{"compound": "Si: the Si(001) surface with 1 N, 2 O and 2 H added, structure 3f0506", "method": "PBEsol", "E_rel (start = 0) [eV]": -2.61}